Calculated properties

* Y6ScAlN8 in C2/m: B3LYP+D3(BJ) calculated bandgap energy 1.6 eV
* cubic Li₂PdSb in F4̄3m, no. 216: PBE lowest ω_opt(Γ) (< 0 if imaginary) 125.3 1/cm
* SrNiMnAs2 in I-4m2: SevenNet-0 (machine-learned potential) ΔE_f -0.6 eV/atom
* tetragonal Ba₂ZrPbO₆ in P4/mmm, no. 123, lattice fixed to that of Ba₂TiPbO₆: PBE nearest-neighbor distance averaged over all atoms 2.257 Å, avg. NN distance at the Zr site (6 neighbors) 2.084 Å
* orthorhombic Pt₈Ge₃Si in Pmm2, no. 25: WC density of states within about 0.4 eV of the Fermi energy 0.393 states/eV per atom
* anatase-type ZrO₂: RPBE (remark: doubtful: it includes the strain energy of another functional's geometry) relative energy vs. the P42/nmc polymorph -81.00 meV/atom
* orthorhombic AgTaW₂ in Cmm2, no. 35: PBEsol ΔE_f 0.2 eV/atom
* orthorhombic Fe₃Co₃Pt₂ in Pmmm, no. 47: MACE-MPA-0 (machine-learned potential) VRH shear modulus G 82.57 GPa, Young's modulus E in the Hill approximation 217.3 GPa, Poisson's ratio ν_H in the Hill approximation 0.316, speed of sound (longitudinal, polycrystalline) 5.067 km s⁻¹, S-wave velocity of the polycrystalline material 2.628 km s⁻¹, θ_D from elastic constants 374.8 K